Computed values

r²SCAN+D4 predicts that a neutral Zn vacancy (site 1 of 5) in Mg2Zn5S7 [No. 160] (42-atom supercell, elemental reference states) (remark: doubtful: it includes the strain energy of another functional's geometry) has an E_f of 4.94 eV.

DFT-PBEsol gives neutral interstitial H in GeSi3C3Sn [No. 156] (48-atom supercell, elemental reference states) (remark: doubtful: the cells may differ in a second way, such as a distortion that only some of them made, so their differences needn't come from the stated change) an E_f of -1.64 eV.

N12 gives neutral Ni on the Pd site in PdNiIn2 [No. 225] (32-atom supercell, elemental reference states) (remark: doubtful: it includes the strain energy of another functional's geometry) an E_f of 0.64 eV.

r²SCAN+D3(BJ) gives neutral Al on the Ga site in GaAl3N3P [No. 38] (64-atom supercell, elemental reference states) (remark: doubtful: it includes the strain energy of another functional's geometry) an E_f of -1.15 eV.

PET-OMat-S (machine-learned potential) gives a neutral Zn vacancy in W2Rh3Zn [No. 123] (24-atom supercell, elemental reference states) an E_f of 2.15 eV.

MACE-MPA-0 (machine-learned potential) gives neutral interstitial H in Mg4AlSn [No. 123] (24-atom supercell, elemental reference states) an E_f of 0.03 eV.

r²SCAN+D3(BJ) predicts that a neutral S vacancy (site 5 of 7) in TaSn3S7Se [No. 156] (36-atom supercell, elemental reference states) has an E_f of 1.96 eV.

DFT-PBEsol predicts that neutral interstitial O in HfZr6N7 [No. 12] (28-atom supercell, elemental reference states) has an E_f of -0.30 eV.

MACE-MPA-0 (machine-learned potential) gives a neutral Ir vacancy in Ru4IrNiAl4 [P4mm] (40-atom cell, from the pure elements) an E_f of 0.80 eV.

DFT-PBEsol predicts that a neutral Ga interstitial in InGa5Al2Sb8 [No. 1] (32-atom supercell, elemental reference states) has an E_f of 1.08 eV.

DFT-HSE06 predicts that neutral Sc on the Zr site in Sc3ZrO [No. 221] (35-atom supercell, elemental reference states) (remark: doubtful: it includes the strain energy of another functional's geometry) has an E_f of -0.31 eV.

DFT-HSE06 gives a neutral As interstitial in PtPbAsO6 [No. 149] (27-atom supercell, elemental reference states) (remark: doubtful: it includes the strain energy of another functional's geometry) an E_f of -1.17 eV.

rVV10 gives neutral Cl on the S site in Mn2SCl2 [No. 12] (30-atom supercell, elemental reference states) an E_f of 0.42 eV.

DFT-HSE06 gives a neutral Al vacancy in Pd3Al [No. 127] (32-site supercell, μ_Pd at the Pd-rich limit) (remark: doubtful: it includes the strain energy of another functional's geometry) an E_f of 1.01 eV.

DFT-r2SCAN predicts that a neutral Ta vacancy in ZrTaIr6 [No. 123] (32-atom supercell, elemental reference states) has an E_f of 5.97 eV.

DFT-HSE06 gives a neutral Zr vacancy in HfZr2TiSi8 [Amm2] (36-atom cell, from the pure elements) (remark: doubtful: it includes the strain energy of another functional's geometry) an E_f of 3.97 eV.

DFT-r2SCAN gives a neutral K vacancy in K2NaI3 [No. 71] (30-atom supercell, elemental reference states) an E_f of 4.59 eV.

DFT-PBEsol gives neutral Pt on the Mo site (site 1 of 4) in Mo9Pt2Ag [No. 10] (24-atom supercell, elemental reference states) an E_f of -0.68 eV.

DFT-r2SCAN predicts that a neutral I vacancy (site 2 of 2) in CuGaCl2I2 [P1] (36-atom cell, from the pure elements) has an E_f of 2.29 eV.

PET-MAD-S 1.6 (machine-learned potential) gives a neutral Zr vacancy in HfZr2B6 [No. 162] (27-atom supercell, elemental reference states) an E_f of 4.87 eV.

SevenNet-l3i5 (machine-learned potential) gives neutral Si on the S site in Sc3SiS2 [No. 71] (30-atom supercell, elemental reference states) an E_f of 3.24 eV.

r²SCAN+D3(BJ) gives a neutral Te-on-Se antisite (next to 2 Hf and 1 Ta) in HfTaSe2Te2 [P-1] (24-atom cell, from the pure elements) an E_f of 0.88 eV.

SevenNet-l3i5 (machine-learned potential) gives neutral Zr on the Pt site in Zr6PtPd [No. 200] (32-atom supercell, elemental reference states) an E_f of 2.64 eV.

DFT-HSE06 gives a neutral Rh vacancy (site 1 of 3) in Rh5Sn [Cmmm] (36-atom cell, Rh-rich) (remark: doubtful: it includes the strain energy of another functional's geometry) an E_f of 1.51 eV.

DFT-HSE06 predicts that neutral Se on the Ni site (next to 2 S and 4 Se) in a sheet of ordered NiSe1.5S0.5 (36-atom supercell, elemental reference states) (remark: doubtful: it includes the strain energy of another functional's geometry) has an E_f of 2.17 eV.

DFT-r2SCAN predicts that neutral Ta on the Ru site in TaRu2Rh [No. 123] (32-atom supercell, elemental reference states) has an E_f of -0.09 eV.

rSCAN gives a neutral Se vacancy (site 2 of 4) in MgPbSn4Se6 [P2/m] (24-atom cell, from the pure elements) (remark: doubtful: it includes the strain energy of another functional's geometry) an E_f of 2.24 eV.

r²SCAN+SOC predicts that a neutral Ta vacancy (site 2 of 3) in Ta6CN2 [No. 164] (36-atom supercell, elemental reference states) (remark: doubtful: it includes the strain energy of another functional's geometry) has an E_f of 2.61 eV.

PBEsol+D3 predicts that neutral Ga on the In site (site 1 of 2) in In4GaAl3Sb8 [No. 160] (32-atom supercell, elemental reference states) (remark: doubtful: it includes the strain energy of another functional's geometry) has an E_f of -0.02 eV.

AM05 predicts that a neutral Ni vacancy (12-fold site) in Ni6BSi2 [P31m] (27-atom cell, from the pure elements) (remark: doubtful: it includes the strain energy of another functional's geometry) has an E_f of 1.86 eV.

DFT-r2SCAN predicts that neutral interstitial O in Co2Ni3Al2 [No. 12] (28-atom supercell, elemental reference states) (remark: doubtful: it includes the strain energy of another functional's geometry) has an E_f of -0.18 eV.

r²SCAN+SOC gives a neutral B interstitial in Ca3Ir4Ge4 [I-43m] (33-atom cell, from the pure elements) (remark: doubtful: it includes the strain energy of another functional's geometry) an E_f of 0.84 eV.